Calculated properties

* cubic thallium hexachlorostannate (Fm-3m), (111) face, 11.9 Å thick film: PET-MAD-S 1.6 (machine-learned potential) γ_surf 0.1 J/m^2
* rhombohedral PtAuSn4 (R-3m), Ga dopant on a Sn site (10-fold site), substituted fraction x = 1/16: PET-MAD-S 1.6 (machine-learned potential) substitution energy E_sub -0.2 eV